Relaxed structures from a DFT study of Sc on Mg's site in MgO (Fm-3m)

They can include metastable forms and reference structures, such as a clean host or a free molecule. Learned potentials proposed many of the starting structures, and made any amorphous part.

A periodic cell (Mg79O80Sc, net moment 1 μB), relaxed in HSE06:
160
Lattice="4.2038 8.4076 -8.4076 8.4076 8.4076 4.2038 8.4076 -8.4076 4.2038" pbc="T T T"
Mg 4.203 6.304 -6.311
O 6.307 6.314 -6.32
Mg 6.306 8.41 -6.311
Mg 8.404 10.511 -6.301
O 6.307 4.204 -4.309
O 8.408 2.102 -4.204
Mg 10.514 2.104 -4.205
Mg 4.198 4.204 -4.211
Mg 8.415 4.204 -4.21
O 10.522 4.204 -4.213
O 4.204 6.305 -4.205
Mg 6.306 6.317 -4.235
O 8.408 6.305 -4.204
Mg 10.514 6.303 -4.205
O 6.306 8.407 -4.207
Mg 8.409 8.408 -4.205
O 10.509 8.405 -4.202
O 8.405 10.507 -4.201
Mg 10.508 10.506 -4.201
O 10.506 12.611 -4.201
O 8.411 0 -2.102
Mg 10.515 -0.003 -2.101
O 12.614 -0.003 -2.102
O 2.088 2.093 -2.104
Mg 4.173 2.091 -2.103
O 6.306 2.069 -2.102
Mg 8.439 2.091 -2.101
O 10.523 2.093 -2.1
Mg 12.615 2.098 -2.101
O 14.712 2.1 -2.101
O 4.099 4.204 -2.103
Sc 6.306 4.204 -2.102
O 8.512 4.204 -2.102
Mg 10.535 4.204 -2.1
O 12.614 4.204 -2.098
Mg 14.71 4.204 -2.099
O 16.803 4.204 -2.089
O 6.306 6.338 -2.102
Mg 8.439 6.317 -2.101
O 10.523 6.314 -2.1
Mg 12.615 6.309 -2.101
O 14.712 6.307 -2.101
Mg 16.812 6.304 -2.097
O 8.411 8.407 -2.102
Mg 10.515 8.41 -2.101
O 12.614 8.41 -2.102
Mg 14.714 8.405 -2.108
Mg 8.407 10.509 -2.103
O 10.508 10.508 -2.103
Mg 12.611 10.511 -2.107
O 14.715 10.5 -2.116
Mg 10.506 12.611 -2.105
O 12.602 12.611 -2.115
Mg 14.716 12.611 -2.127
Mg 6.306 -2.101 0
O 8.405 -2.1 -0.003
Mg 10.505 -2.104 -0.003
Mg 0 0 0
O 2.102 0.003 -0.003
Mg 4.203 -0.001 0
O 6.305 0 0.003
Mg 8.408 -0.001 0.001
O 10.51 0 0
Mg 12.611 0 -0.001
Mg 2.097 2.104 0.001
O 4.203 2.102 0
Mg 6.305 2.091 0.031
O 8.408 2.102 0.001
Mg 10.515 2.103 0.003
O 12.614 2.1 0.002
Mg 14.713 2.101 0
Mg 4.197 4.204 0.006
Mg 8.413 4.204 0.007
O 10.522 4.204 0.012
Mg 12.614 4.204 0.005
O 14.71 4.204 0.003
Mg 16.81 4.204 0.003
Mg 6.305 6.317 0.031
O 8.408 6.305 0.001
Mg 10.514 6.304 0.003
O 12.614 6.308 0.002
Mg 14.713 6.306 0
O 16.813 6.308 0.003
Mg 18.916 6.309 0.003
Mg 8.408 8.408 0.001
O 10.51 8.407 0
Mg 12.611 8.407 -0.001
O 14.714 8.408 -0.003
Mg 16.816 8.407 -0.001
O 18.917 8.41 0.002
Mg 10.505 10.511 -0.003
O 12.611 10.51 -0.001
Mg 14.714 10.498 -0.032
O 6.305 4.204 0.104
Mg 6.309 -4.204 2.098
O 8.405 -4.204 2.098
Mg 10.484 -4.204 2.099
Mg 4.207 -2.104 2.097
O 6.307 -2.1 2.101
Mg 8.404 -2.099 2.1
O 10.496 -2.093 2.1
Mg 12.58 -2.091 2.101
O 4.204 0 2.102
Mg 6.305 -0.003 2.107
O 8.405 0.003 2.102
Mg 10.504 0.003 2.101
O 12.608 0 2.101
Mg 14.713 0.007 2.102
O 6.304 2.093 2.115
Mg 8.408 2.104 2.107
O 10.511 2.1 2.103
Mg 12.612 2.101 2.102
O 14.713 2.1 2.102
Mg 6.303 4.204 2.127
O 8.417 4.204 2.114
Mg 10.513 4.204 2.105
O 12.615 4.204 2.105
Mg 14.713 4.204 2.102
O 16.812 4.204 2.099
O 6.304 6.314 2.115
Mg 8.408 6.304 2.107
O 10.511 6.307 2.103
Mg 12.612 6.306 2.102
O 14.713 6.307 2.102
Mg 16.815 6.306 2.101
O 18.916 6.307 2.101
O 8.405 8.405 2.102
Mg 10.504 8.405 2.101
O 12.608 8.408 2.101
Mg 14.713 8.4 2.102
O 8.408 -6.308 4.204
Mg 8.408 -4.204 4.204
O 10.497 -4.204 4.213
O 8.408 -2.1 4.204
Mg 10.505 -2.104 4.204
O 12.611 -2.103 4.204
Mg 8.408 0 4.204
O 10.51 -0.003 4.201
Mg 12.61 0 4.204
O 14.713 0 4.207
O 8.408 2.1 4.204
Mg 10.511 2.098 4.2
O 12.614 2.1 4.201
Mg 14.714 2.101 4.203
O 16.812 2.1 4.201
Mg 8.408 4.204 4.204
O 10.514 4.204 4.201
Mg 12.617 4.204 4.201
O 14.716 4.204 4.2
Mg 16.812 4.204 4.198
O 18.904 4.204 4.191
O 8.408 6.307 4.204
Mg 10.511 6.309 4.2
O 12.614 6.308 4.201
O 12.611 0 6.305
Mg 14.713 0.003 6.311
Mg 12.615 2.103 6.3
O 14.714 2.1 6.304
Mg 16.812 2.098 6.304
O 12.624 4.204 6.293

A periodic cell (Mg79O80Sc, charge +1), relaxed in HSE06:
160
Lattice="4.2038 8.4076 -8.4076 8.4076 8.4076 4.2038 8.4076 -8.4076 4.2038" pbc="T T T"
Sc 4.204 6.306 -6.306
O 6.297 6.306 -6.306
Mg 6.341 8.443 -6.306
O 8.408 2.102 -4.204
Mg 10.507 2.109 -4.207
O 12.612 2.102 -4.202
O 2.107 4.209 -4.209
Mg 4.204 4.168 -4.169
O 6.301 4.208 -4.209
Mg 8.414 4.201 -4.2
O 10.51 4.204 -4.204
O 4.204 6.306 -4.213
Mg 6.341 6.306 -4.168
O 8.407 6.306 -4.207
Mg 10.513 6.306 -4.201
O 6.301 8.403 -4.209
Mg 8.414 8.41 -4.2
O 10.51 8.407 -4.204
O 8.408 10.509 -4.204
Mg 10.507 10.503 -4.207
O 12.612 10.509 -4.202
O 10.515 12.616 -4.199
O 12.612 14.713 -4.195
Mg 6.303 0.001 -2.102
O 8.407 -0.002 -2.103
Mg 10.474 0.036 -2.102
O 12.611 -0.009 -2.102
O 2.102 2.102 -2.102
Mg 4.204 2.096 -2.096
O 6.304 2.103 -2.103
Mg 8.401 2.108 -2.102
O 10.512 2.102 -2.103
Mg 12.611 2.125 -2.102
O 14.711 2.102 -2.102
O 4.204 4.206 -2.102
Mg 6.309 4.201 -2.095
O 8.406 4.205 -2.104
Mg 10.51 4.208 -2.102
O 12.611 4.205 -2.102
Mg 14.713 4.208 -2.102
O 6.303 6.306 -2.102
Mg 8.415 6.306 -2.096
O 10.509 6.306 -2.103
Mg 12.611 6.306 -2.102
O 14.714 6.306 -2.102
O 8.406 8.407 -2.104
Mg 10.51 8.404 -2.102
O 12.612 8.406 -2.102
Mg 14.713 8.404 -2.102
Mg 8.401 10.503 -2.102
O 10.512 10.509 -2.103
Mg 12.612 10.487 -2.102
O 14.711 10.509 -2.102
Mg 10.474 12.576 -2.102
O 12.611 12.62 -2.102
Mg 14.749 12.576 -2.102
Mg 6.306 -2.102 0
O 8.408 -2.102 -0.003
Mg 10.474 -2.102 0.035
O 2.097 -0.005 0.005
Mg 4.211 0.003 -0.003
O 6.306 0 0
Mg 8.401 0.003 0.002
O 10.514 -0.005 -0.005
Mg 12.611 0.036 0.035
Mg 2.105 2.109 -0.003
O 4.203 2.101 0.001
Mg 6.306 2.102 0
O 8.408 2.101 -0.002
Mg 10.506 2.109 0.002
O 12.611 2.102 -0.002
Mg 14.716 2.109 0.003
Mg 4.204 4.203 0.002
O 6.306 4.204 0
Mg 8.408 4.203 -0.003
O 10.509 4.204 -0.001
Mg 12.612 4.208 0
O 14.713 4.204 0
Mg 16.809 4.201 -0.004
Mg 6.306 6.306 0
O 8.407 6.306 -0.002
Mg 10.512 6.306 -0.004
O 12.611 6.306 0
Mg 14.71 6.306 -0.003
O 16.816 6.306 0.002
Mg 18.882 6.306 -0.036
Mg 8.408 8.408 -0.003
O 10.509 8.407 -0.001
Mg 12.612 8.404 0
O 14.713 8.407 0
Mg 16.809 8.41 -0.004
O 18.922 8.403 0.005
Mg 10.506 10.503 0.002
O 12.611 10.509 -0.002
Mg 14.716 10.503 0.003
O 4.204 -4.202 2.102
Mg 6.308 -4.205 2.102
O 8.409 -4.203 2.1
Mg 10.506 -4.207 2.108
Mg 4.226 -2.102 2.103
O 6.307 -2.102 2.101
Mg 8.401 -2.102 2.109
O 10.512 -2.102 2.101
Mg 12.611 -2.102 2.124
O 4.204 -0.002 2.102
Mg 6.308 0.001 2.102
O 8.409 -0.001 2.1
Mg 10.506 0.003 2.108
O 12.611 -0.002 2.102
Mg 14.716 0.003 2.108
Mg 4.21 2.108 2.101
O 6.307 2.103 2.102
Mg 8.407 2.096 2.095
O 10.51 2.102 2.102
Mg 12.612 2.108 2.108
O 14.712 2.101 2.101
O 4.205 4.205 2.103
Mg 6.303 4.201 2.095
O 8.408 4.206 2.101
Mg 10.513 4.201 2.095
O 12.61 4.205 2.103
Mg 14.711 4.203 2.101
O 16.815 4.206 2.101
O 6.309 6.306 2.102
Mg 8.409 6.306 2.08
O 10.507 6.306 2.102
Mg 12.618 6.306 2.095
O 14.712 6.306 2.102
Mg 16.793 6.306 2.101
O 18.926 6.306 2.101
O 8.408 8.405 2.101
Mg 10.513 8.41 2.095
O 12.61 8.407 2.103
Mg 8.407 -4.2 4.204
O 10.51 -4.204 4.204
O 8.408 -2.102 4.203
Mg 10.507 -2.102 4.207
O 12.612 -2.102 4.205
Mg 8.407 -0.004 4.204
O 10.51 0 4.204
Mg 12.611 0.001 4.206
O 14.713 0 4.204
Mg 10.513 2.095 4.201
O 12.611 2.103 4.205
Mg 14.713 2.102 4.204
O 16.816 2.103 4.202
Mg 8.408 4.168 4.168
O 10.505 4.208 4.209
Mg 12.618 4.201 4.201
O 14.713 4.204 4.204
Mg 16.808 4.201 4.206
Mg 10.545 6.306 4.168
O 12.611 6.306 4.207
Mg 12.604 -2.102 6.299
O 12.613 -0.001 6.307
Mg 14.711 0.003 6.299
Mg 12.618 2.096 6.305
O 14.715 2.101 6.306
Mg 16.815 2.108 6.299
Mg 16.816 0.036 8.372

A periodic cell (Mg79O80Sc, charge +1), relaxed in HSE06:
160
Lattice="4.2038 8.4076 -8.4076 8.4076 8.4076 4.2038 8.4076 -8.4076 4.2038" pbc="T T T"
Mg 4.201 6.308 -6.313
O 6.306 6.303 -6.307
Mg 6.306 8.414 -6.313
Mg 8.404 10.506 -6.3
O 8.403 2.106 -4.199
Mg 10.517 2.098 -4.207
O 2.102 4.203 -4.202
Mg 4.169 4.203 -4.24
O 6.306 4.203 -4.195
Mg 8.443 4.203 -4.24
O 10.509 4.203 -4.202
O 4.209 6.301 -4.2
Mg 6.306 6.341 -4.24
O 8.403 6.3 -4.199
Mg 10.516 6.308 -4.207
O 6.306 8.407 -4.202
Mg 8.411 8.414 -4.207
O 10.509 8.406 -4.203
O 8.408 10.509 -4.204
Mg 10.509 10.508 -4.202
O 10.51 12.611 -4.203
O 8.405 -0.001 -2.102
Mg 10.516 -0.007 -2.103
O 12.613 -0.001 -2.102
O 2.102 2.104 -2.103
Mg 4.169 2.066 -2.103
O 6.306 2.111 -2.103
Mg 8.443 2.066 -2.102
O 10.51 2.104 -2.102
Mg 12.614 2.101 -2.103
O 14.715 2.102 -2.104
O 4.214 4.203 -2.103
Sc 6.306 4.203 -2.103
O 8.398 4.203 -2.103
Mg 10.532 4.203 -2.102
O 12.613 4.203 -2.103
Mg 14.707 4.203 -2.096
O 6.306 6.296 -2.103
Mg 8.443 6.341 -2.103
O 10.51 6.303 -2.102
Mg 12.614 6.306 -2.103
O 14.715 6.304 -2.104
Mg 16.812 6.308 -2.096
O 8.406 8.407 -2.102
Mg 10.516 8.414 -2.103
O 12.613 8.408 -2.102
Mg 14.713 8.401 -2.109
Mg 8.408 10.513 -2.103
O 10.511 10.51 -2.101
Mg 12.609 10.506 -2.109
O 14.714 10.511 -2.103
Mg 10.503 12.611 -2.109
O 12.615 12.611 -2.102
Mg 14.714 12.611 -2.125
Mg 6.306 -2.106 -0.001
O 8.407 -2.102 -0.001
Mg 10.503 -2.1 -0.005
Mg 0 0 -0.001
O 2.103 0 -0.003
Mg 4.201 -0.007 0.002
O 6.305 -0.001 -0.003
Mg 8.41 -0.007 0.003
O 10.51 0 -0.001
Mg 12.609 0.007 -0.004
Mg 2.096 2.098 0.002
O 4.209 2.106 -0.006
Mg 6.306 2.066 0.034
O 8.402 2.106 -0.006
Mg 10.516 2.099 0.003
O 12.612 2.102 -0.001
Mg 14.713 2.106 -0.001
Mg 4.169 4.203 0.034
O 6.306 4.203 -0.01
Mg 8.443 4.203 0.035
O 10.509 4.203 -0.004
Mg 12.615 4.203 0.002
O 14.714 4.203 -0.001
Mg 16.813 4.203 0.002
Mg 6.306 6.341 0.034
O 8.402 6.3 -0.006
Mg 10.516 6.308 0.003
O 12.612 6.305 -0.001
Mg 14.713 6.301 -0.001
O 16.816 6.305 -0.001
Mg 18.917 6.306 0.002
Mg 8.41 8.414 0.002
O 10.51 8.407 -0.001
Mg 12.609 8.4 -0.004
O 14.714 8.407 0.001
Mg 16.819 8.4 -0.003
O 18.916 8.408 0.001
Mg 10.503 10.506 -0.005
O 12.617 10.514 0.004
Mg 14.714 10.473 -0.036
Mg 6.312 -4.204 2.094
O 8.406 -4.204 2.101
Mg 10.488 -4.204 2.1
Mg 4.208 -2.1 2.094
O 6.304 -2.103 2.102
Mg 8.405 -2.102 2.101
O 10.51 -2.104 2.101
Mg 12.576 -2.067 2.101
O 4.204 -0.001 2.101
Mg 6.306 -0.007 2.107
O 8.406 0 2.1
Mg 10.503 0.006 2.101
O 12.614 0 2.101
Mg 14.713 0.023 2.101
O 6.305 2.104 2.101
Mg 8.41 2.098 2.108
O 10.508 2.102 2.099
Mg 12.612 2.106 2.101
O 14.713 2.103 2.101
O 4.207 4.203 2.101
Mg 6.305 4.203 2.123
O 8.405 4.203 2.101
Mg 10.517 4.203 2.107
O 12.611 4.203 2.1
Mg 14.713 4.203 2.101
O 16.816 4.203 2.101
O 6.305 6.303 2.101
Mg 8.41 6.308 2.108
O 10.508 6.304 2.099
Mg 12.612 6.301 2.101
O 14.713 6.304 2.101
Mg 16.815 6.301 2.101
O 18.918 6.304 2.102
O 8.406 8.406 2.1
Mg 10.504 8.401 2.101
O 12.614 8.407 2.1
Mg 14.714 8.384 2.101
O 8.408 -6.306 4.203
Mg 8.408 -4.204 4.203
O 10.51 -4.204 4.2
O 8.408 -2.103 4.203
Mg 10.503 -2.099 4.206
O 12.617 -2.107 4.198
Mg 8.408 0 4.203
O 10.51 -0.001 4.201
Mg 12.608 0.007 4.205
O 14.713 0 4.201
O 8.408 2.102 4.203
Mg 10.51 2.101 4.2
O 12.611 2.102 4.203
Mg 14.714 2.106 4.203
O 16.815 2.102 4.203
Mg 8.408 4.203 4.203
O 10.509 4.203 4.201
Mg 12.614 4.203 4.2
O 14.713 4.203 4.203
Mg 16.812 4.203 4.2
O 8.408 6.305 4.203
Mg 10.51 6.306 4.2
O 12.611 6.305 4.202
O 12.612 0 6.305
Mg 14.714 0.006 6.311
Mg 12.615 2.099 6.298
O 14.712 2.102 6.306
Mg 16.813 2.101 6.304
O 12.609 4.203 6.305
